Calculated properties

GGA-PBEsol run on bare Si(001)-2×1, band of the bend of GeH bonded to three Si (2 modes per cell) at the reacting site after the step SiH2Cl2(g) → SiHCl2* + H* (at neighbouring atoms of two dimers in one row (bare Ge and bare Ge)), supercell cross-section 2.4 nm² (remark: not checked against measurements; the product may have lower forms; rough, from few k-points) finished: sum of the two in-plane components of the infrared intensity per cell = 410 km/mol